compound & system & method & remark & result \\
\hline
amorphous SiO$_{2}$ with 4.1 OH/nm² & reaction Ru(tmm)(CO)3 → Ru(tmm)(CO)2* + CO (Ru(tmm)(CO)3 = tricarbonyl(trimethylenemethane)ruthenium) at a full inhibitor layer of butanoic acid (bound by nPrCOOH + OH* → C4H7O2* + H2O; 3.4 per nm²), 1.45 nm² supercell, gas pressure 10 Pa & transition-state theory on rev-vdW-DF2//r2SCAN+rVV10 & not checked against measurements; an unconfirmed saddle; one patch of a glass that a learned potential made; the slab has a lower form; with estimated vibrations & Arrhenius activation energy E$_{a}$ with the adsorbed state as initial state, T = 250 °C 2.05 eV; log10(k/s⁻¹) from the adsorbed state at 250 °C -7.8; common logarithm of the rate coefficient for the reverse process (per second) at 250 °C 12.0; log10 of the fraction of impinging molecules that react at 250 °C -20.4 \\
clean tungsten (110) surface & reaction MoCl5 → MoCl4* + Cl* at a full inhibitor layer of 1,3-dimethylimidazol-2-ylidene (bound by IMe → C5H7N2* + ½ H2; 3.4 per nm²), 1.48 nm² supercell, gas pressure 10 Pa & transition-state theory on optB88-vdW//r2SCAN+rVV10 & not checked against measurements; an unconfirmed saddle; the inhibitors move aside, over an unknown barrier; with estimated vibrations & Arrhenius activation energy E$_{a}$ with the adsorbed state as initial state, T = 400 °C 0.14 eV; log10(k/s⁻¹) from the adsorbed state at 400 °C 12.1; common logarithm of the rate coefficient for the reverse process (per second) at 400 °C 10.0; log10 of the site-normalised forward rate (s⁻¹) at 400 °C, reverse step neglected 4.1 \\
β-Si$_{3}$N$_{4}$(0001) slab with coverages of 6.0 nm⁻² for Si-H and 6.0 nm⁻² for NH & reaction Si-H* + RuO4 → Si-(RuO4·H)*, 1.50 nm² supercell, gas pressure 10 Pa & transition-state theory on optB88-vdW//r2SCAN+rVV10 & r2SCAN+rVV10 missed its lab check on sticking probabilities; an electron probably moves on adsorption & Arrhenius activation energy E$_{a}$ with the adsorbed state as initial state, T = 250 °C 0.28 eV; log10(k/s⁻¹) from the adsorbed state at 250 °C 9.5 \\
amorphous Al$_{2}$O$_{3}$ with 7.2 OH/nm² & reaction O-H* + RuCp2 → O-Ru(C5H5)* + CpH (RuCp2 = bis(cyclopentadienyl)ruthenium), 1.11 nm² supercell, gas pressure 10 Pa & transition-state theory on rev-vdW-DF2//r2SCAN+rVV10 & this method missed its lab check on sticking probabilities; one patch of a glass that a learned potential made; the slab has a lower form & Arrhenius activation energy E$_{a}$ with the adsorbed state as initial state, T = 250 °C 1.97 eV; log10(k/s⁻¹) from the adsorbed state at 250 °C -7.2; common logarithm of the rate coefficient for the reverse process (per second) at 250 °C 7.8; log10 of the fraction of impinging molecules that react at 250 °C -17.2 \\
amorphous HfO$_{2}$ with 6.7 OH/nm² & reaction HfCl4 → HfCl3* + Cl* at a full inhibitor layer of (dimethylamino)trimethylsilane (bound by SiMe3(NMe2) + H* → SiC3H9* + C2H7N; 2.5 per nm²), 1.19 nm² supercell, gas pressure 10 Pa & transition-state theory on rev-vdW-DF2//r2SCAN+rVV10 & not checked against measurements; a higher saddle may lie on the way; from a constrained structure, not a true saddle; one patch of a glass that a learned potential made; with estimated vibrations & Arrhenius activation energy E$_{a}$ with the adsorbed state as initial state, T = 250 °C 0.42 eV; log10(k/s⁻¹) from the adsorbed state at 250 °C 9.4; common logarithm of the rate coefficient for the reverse process (per second) at 250 °C 8.5; log10 of the site-normalised forward rate (s⁻¹) at 250 °C, reverse step neglected 2.2 \\
bare Ru(0001) & reaction Hf(NMe2)4 → C8H23HfN4* + H* (by C-H scission; Hf(NMe2)4 = tetrakis(dimethylamido)hafnium) at a full inhibitor layer of trichloro(propyl)silane (bound by Si(nPr)Cl3 → SiC3H7Cl* + 2 Cl*; 1.3 per nm²), 1.57 nm² cell, gas at 10 Pa & transition-state theory on rev-vdW-DF2//r2SCAN+rVV10 & not checked against measurements; with estimated vibrations & Arrhenius activation energy E$_{a}$ with the adsorbed state as initial state, T = 250 °C 0.39 eV; log10(k/s⁻¹) from the adsorbed state at 250 °C 9.3; common logarithm of the rate coefficient for the reverse process (per second) at 250 °C 5.4; log10 of the fraction of impinging molecules that react at 250 °C -0.7 \\